According to r2SCAN, a •C≡Si3 center with F added close to the interface of SiO2 with (11-20)-oriented 4H-SiC (distance 0.9 Å from interface 2 into 4H-SiC) (remark: one site in one model; shallow levels aren't counted; a lower structure may be missing; the passivant doesn't stay bonded at the defect; the defect moves or rebonds away from this site; its rebonding leaves an atom further out short of a bond; its depth differs with its charge) has a stable charge state in the p-type limit (EF at the top of the 4H-SiC valence band) of 0.00 e and a stable charge state at the CBM of 4H-SiC of -2 e.

At the TASK level, an O vacancy near the interface of Al2O3 on 4H-SiC(0001) (0.8 Å into the amorphous Al2O3 from interface 1, the Si face, (0001), of 4H-SiC against Al2O3) (remark: one site in one model; shallow levels aren't counted; includes a wider rearrangement of the stack; a lower structure may be missing) shows a stable charge state in the p-type limit (EF at the top of the 4H-SiC valence band) of 2 e and a stable charge state at the CBM of 4H-SiC of 0.00 e.